rhombohedral Li2KP (R3m) | HSE06 | volume per atom 23.5 A^3/atom
trigonal Sc2S3 (P-3m1) | r²SCAN+D3(BJ) | volume per atom 21.4 A^3/atom
monoclinic ordered InAs0.25P0.75 (Cm) | r2SCAN | volume per atom 26.4 A^3/atom
tetragonal Sn4PtIr (P4/mmm) | PBEsol | volume per atom 21.7 A^3/atom
CdTiSeO6 (P312) | PBEsol | volume per atom 11.5 A^3/atom
cubic SnPo (F-43m) | r2SCAN | volume per atom 48.4 A^3/atom
rhombohedral MgPbSeTe (R3m) | PBEsol | volume per atom 26.9 A^3/atom
hexagonal CuAgZr (P-6m2) | AM05+SOC | volume per atom 16.4 A^3/atom
monoclinic Au2Pd2Sr2SiGe3 (C2) | GAM | volume per atom 21.5 A^3/atom
cubic Mn7Co (Fm-3m) | HSE06 (remark: doubtful) | volume per atom 16.6 A^3/atom
monoclinic AlIn3P2As2 (Cm) | PBEsol | volume per atom 25.3 A^3/atom
rhombohedral Al4PbSb4S (R3m) | HISS | volume per atom 30.2 A^3/atom